r2SCAN+rVV10 run on Si(111), with one H on each top Si atom, etch step (*Si)GeCl3 + H(g) → *Si• + GeHCl3(g) (H• breaking the last Ge-Si back bond, from the Ge side), 1.15 nm² cell (remark: its electronic state is in doubt; the saddle covers only a later part of the step) finished: ZPE correction to E_a, referenced to the start of the path = -0.01 eV
harmonic transition-state theory on RPBE//rev-vdW-DF2 run on the reaction Co(EtCp)* + H* → Co* + EtCpH* on Al/Co-terminated CoAl(110), EtCpH: 1-ethylcyclopentadiene (remark: may include the slab's own magnetism; the program warned about an electronic state; the saddle is only one stage's, and another may be higher; DFT didn't follow the whole path) finished: log10(k_rev/s⁻¹) at 300 °C, per site at unit coverages = 4.0
DD-PBE0 + transition-state theory with r2SCAN prefactors run on oxygen vacancy in amorphous In–Ga–Zn–O (In:Ga:Zn = 4:1:1), number of atoms: 174, sample index: 7 (remark: a learned potential made the glass; not checked against measurements) finished: log10 of the defect diffusion coefficient in cm²/s for charge state +2 at 100 °C = -21.3, log10 of the defect diffusion coefficient in cm²/s for charge state +2 at 200 °C = -17.2, log10 of the defect diffusion coefficient in cm²/s for charge state +2 at 300 °C = -14.6, log10 of the defect diffusion coefficient in cm²/s for charge state +2 at 400 °C = -12.8
rev-vdW-DF2 run on MoCl5 adsorbate on a tetragonal MoSi2(112) slab with Si termination and a pre-existing Mo adlayer of 19.4 atoms nm⁻², surface cell area 1.24 nm² (remark: this method missed its lab check on clean surfaces; the surface itself rearranges; the layer rearranges into a lower form than its reference; an adsorbed state may be short-lived; it may split as it lands) finished: adsorption energy E_ads (negative = bound) = -8.25 eV
r2SCAN ΔSCF on r2SCAN+rVV10 geometries run on hydroxylated α-Al2O3(0001), with 15.3 bridging OH per nm², C atom (bonded to 2 H, O and C; one of 4 alike) of intact adsorbed Hf(OEt)4, coverage 0.73 per nm² (remark: not checked against measurements) finished: core-level C 1s binding-energy shift (relative to C bonded to 2 H, O and C in gaseous Hf(OEt)4) = -0.87 eV, initial-state part of the C 1s shift (relative to C bonded to 2 H, O and C in gaseous Hf(OEt)4) = -0.01 eV, final-state (screening) part of the C 1s shift (relative to C bonded to 2 H, O and C in gaseous Hf(OEt)4) = -0.86 eV
B3LYP-D4/C-PCM run on first intermediate in the aqueous cleavage of the Y-O bond of Y(OH)2(H2O)-OSi(OH)3 (a cluster model of a silicate of Y) by H3PO4, 3 further explicit waters, etchant at 1 mol/L, a path on which the metal first binds the new group; at this point: with the bond whole and a new group other than water on the metal finished: r(Y–O_leaving) = 2.164 Å
r2SCAN run on Mn substituting for W at the tetragonal WSi2(110)/Ti-terminated TiN(111) coincidence interface, solute replacing W, d = 3.4 Å from the interface plane, solute density 1/0.71 nm⁻², coincidence cell 4:9, twist 0.2°, ε(TiN) = 1.2%, 0.4% (remark: not checked against measurements; an idealized interface, with no sites tried inside the TiN) finished: E_seg vs. substitutional solute in bulk WSi2 (E_seg < 0: segregation favored) = 0.02 eV
ωB97M-V//ωB97X-D3(BJ) run on reactant complex of the gas-phase reaction Al(CH3CH(CH3)O)(CH3)2 + Si(OH)(CH3)(OSiH3)2 → Al(OSi(CH3)(OSiH3)2)(CH3CH(CH3)O)(CH3) + CH4, singlet; second reactant: a molecular model of a silanol beside a methyl; surface modeled: a low-k organosilicate (remark: not checked against measurements) finished: H_rel (298 K, separated reactants as zero) = -99.1 kJ/mol
HSE06 run on monoclinic hafnium oxide, Mn_Hf center, charge 0, spin 3/2, about C1 symmetry, nucleus: Hf with 7 O at 2.04 to 2.22 Å, 3.1 Å from the atom with the most spin (remark: hardly checked against measurements for such a metal; the isotropic part lacks core polarization) finished: principal component of A(¹⁷⁷Hf) with the smallest absolute value = 7.50 MHz, principal component of A(¹⁷⁷Hf) with the second-largest magnitude = 8.06 MHz, principal component of A(¹⁷⁷Hf) with the largest absolute value = 9.34 MHz
RPBE on rescaled r2SCAN geometries run on TaN (P-6m2), C trapped at a vacancy of N (remark: not checked against measurements) finished: common logarithm of the vacancy content per matrix atom that puts half of the C in C–vacancy complexes at 100 °C = -117.4, common logarithm of the vacancy content per matrix atom that puts half of the C in C–vacancy complexes at 400 °C = -64.8, common logarithm of the vacancy content per matrix atom that puts half of the C in C–vacancy complexes at 800 °C = -40.4
HSE06 run on α-quartz silica (No. 154), H_i-Mg_Si, spin state with total moment 0 μB for defect charge +1 and 1 μB for defect charge 0, metastable form of the defect at charge 0 (remark: it has rearranged away from the named sites; a lower electronic state was found; one vibration describes it poorly; from an extrapolated curve; such barriers missed their lab check, and real ones can be far lower) finished: classical electron capture barrier at charge +1 from the configuration coordinate diagram = 0.12 eV
PBE0-D3(BJ) run on gas-phase reaction B(NEt2)3 → B(NEt2)2 + NEt2 (remark: not checked against measurements) finished: DH_298 (bond dissociation enthalpy) = 427.7 kJ/mol, entropy of reaction, ΔS_rxn (T = 298 K, P = 1 bar) = 230 J/(mol K)
ωB97X-D3(BJ) run on gaseous MoSCl4⁻, doublet, anion of: tetrachlorosulfidomolybdenum finished: Hirshfeld charge of the molybdenum atom = 0.50 e, Hirshfeld charge of the sulfur atom = -0.22 e, Hirshfeld charge on each Cl atom = -0.32 e, Mo Hirshfeld spin population = 0.90, S Hirshfeld spin population = -0.10, unpaired spin population on each chlorine from Hirshfeld analysis = 0.05
optB88-vdW//rev-vdW-DF2 run on CH3C(C)CH3* → CH3C(C)CH2* + H* on Ir(111) (remark: the same calculation in rev-vdW-DF2 missed its lab check) finished: E_TS − E_IS, with the adsorbed reactant as initial state = 0.85 eV
ωB97M-V/C-PCM//B3LYP-D4 run on aqueous cleavage of the Si-H bond of SiH-H on an edge of a ten-atom cage cut from silicon and capped with H, as on a (100) face (a cluster model of silicon) by HF, microsolvated by 3 extra waters, 1 mol/L etchant, associative route (remark: this method missed its lab check) finished: overall free-energy barrier ΔG‡ (25 °C, largest climb from the reactants or any earlier minimum) = 97.6 kJ/mol, common logarithm of the transition-state theory (TST) rate per bond per second in 1 molar etchant at 25 °C = -4.3
TASK run on Ga vacancy near the interface of Al2O3 on GaN(0001), 6.1 Å into GaN from interface 1, Ga-face GaN (0001) / Al2O3, 4-fold N coordination (remark: one site in one model; a metastable level in HSE06; a broken-symmetry spin state; the same calculation in HSE06 missed its lab check) finished: thermodynamic charge-state transition energy (+1/0) from the valence band top of GaN = 0.03 eV
RPBE run on a single Ru adatom on Ag(111) (remark: the same calculation in r2SCAN+rVV10 missed its lab check on metal adatoms) finished: adsorption energy relative to the free atom (negative = bound) = -1.958 eV
rev-vdW-DF2 run on NHN* decomposition to NH* + N* on the mixed N–Ti termination of TiN(100) (remark: not checked against measurements) finished: reaction energy at infinite separation of the adsorbed species = 0.58 eV
HSE06 + Boltzmann transport with a constant mean free path run on Ru2LaP2 (No. 139), r²SCAN geometry (remark: the same calculation in r2SCAN missed its lab check) finished: ordinary low-field Hall coefficient R_H for B ∥ a at 295 K (negative for electrons) = 1.72 ×10⁻¹⁰ m³/C, ordinary weak-field Hall coefficient at 295 K with the field along the c axis (negative for electron-like carriers) = -4.20 ×10⁻¹⁰ m³/C, ordinary R_H at 295 K (low-field limit, directional average, negative if electron-like) = -0.252 ×10⁻¹⁰ m³/C
RPBE run on single Ru adatom on the W_0.75Au_0.25 top layer of W(110) (remark: not checked against measurements; the adatom is metastable, as it's lower once it enters or rearranges the surface; the added element's arrangement is assumed) finished: minimum activation energy for surface diffusion by hopping = 1.606 eV, surface exchange barrier = 0.782 eV
ωB97M-V//PBE0-D3(BJ) run on the gas-phase reaction PMe2(NCO) → PMe2 + NCO (remark: not checked against measurements) finished: DH_298 (bond dissociation enthalpy) = 381.0 kJ/mol, Gibbs free energy change of the reaction at 298 K and 1 bar = 332 kJ/mol, Gibbs free energy change of the reaction at 500 K and 1 bar = 297 kJ/mol, Gibbs free energy change of the reaction at 700 K and 1 bar = 263 kJ/mol
r2SCAN run on wurtzite aluminum nitride (No. 186), As_N center (remark: the spin is unsure) finished: unpaired electron number in the q = +6 state = 0.0, unpaired electron number in the q = +2 state = 2, unpaired electron number in the q = +1 state = 1, unpaired electron number in the q = 0 state = 0.0, As local moment for q = +2 (PAW sphere) = 0.58 Bohr magnetons, As local moment for q = +1 (PAW sphere) = 0.29 Bohr magnetons
scalar-relativistic CCSD(T) run on pair of neutral B and V atoms in vacuum, lowest-energy spin-unrestricted solution found (remark: unlike r2SCAN's) finished: N↑ − N↓ at 0.125 Å separation = 2, N↑ − N↓ at 0.15 Å separation = 2, N↑ − N↓ at 0.2 Å separation = 2, N↑ − N↓ at 0.25 Å separation = 2, N↑ − N↓ at 0.3 Å separation = 2, N↑ − N↓ at 0.35 Å separation = 2
RPBE//r2SCAN+rVV10 run on clean GaAs(001)-c(4×4)β, strained by −3.0% in its plane, reaction 2 As (top layer) → As2(g) + a dimer vacancy (desorption of a group V dimer) at the two atoms of one dimer (bare As and bare As), at the center dimer of a dimer block, 1.20 nm² supercell (remark: not checked against measurements; for the first to leave a perfect terrace) finished: reaction energy including product desorption = 3.78 eV